Q: What does DFT-r2SCAN give for AcOsSi2 (P21/m)?
A: The states at Fermi level with spin-orbit coupling is 0.40 per eV per atom.